Crystal; Space group; Method; Shear modulus G [GPa]; E [GPa]; Poisson ratio; Crystal density [g/cm3]; Bulk modulus [GPa]; Elastic anisotropy (universal index)
Co4SnSb12; Im-3; r²SCAN; 53.4; 134; 0.25; 7.90; 90.9; 0.36
half-Heusler MgPdSb; No. 216; r²SCAN; 31.9; 85.7; 0.34; 6.72; 90.6; 0.07
hexagonal YbC₆; No. 194; r²SCAN; 117; 289; 0.23; 5.70; 129; 12
monoclinic Cr(SO₄)F; No. 15; r2SCAN+U; 52.7; 128; 0.21; 3.46; 61.1; 2.2